DFT results

gaseous IrOCl2⁻, triplet, anion of: dichlorooxoiridium / ωB97X-D3(BJ) / vibrational wavenumber in the harmonic approximation (mode 1 out of 6, lowest first): 98 cm⁻¹ / vibrational wavenumber in the harmonic approximation (mode 2 out of 6, lowest first): 102 cm⁻¹ / vibrational wavenumber in the harmonic approximation (mode 3 out of 6, lowest first): 122 cm⁻¹ / vibrational wavenumber in the harmonic approximation (mode 4 out of 6, lowest first): 321 cm⁻¹ / vibrational wavenumber in the harmonic approximation (mode 5 out of 6, lowest first): 329 cm⁻¹ / vibrational wavenumber in the harmonic approximation (mode 6 out of 6, lowest first): 979 cm⁻¹
cubic boron monophosphide, antimony dopant on a boron site / r²SCAN / minimum Sb–P interatomic distance in charge state +2: 2.32 Å / Sb off-site displacement, q = +2: 0.05 Å / minimum Sb–P interatomic distance in charge state +1: 2.34 Å / Sb off-site displacement, q = +1: 0.02 Å / minimum Sb–P interatomic distance in charge state 0: 2.37 Å / Sb off-site displacement, q = 0: 0.27 Å